DFT results

Q: What does rev-vdW-DF2 give for CH3C(CH2)N adsorbed on Co(0001)?
A: The shortest adsorbate-to-substrate C–Co bond distance is 2.01 Å, the shortest adsorbate-to-substrate N–Co bond distance is 1.88 Å, the maximum C-H bond length within the adsorbate is 1.14 Å, the longest C–C bond in the adsorbed species is 1.50 Å and the C–N bond length in the adsorbate is 1.36 Å.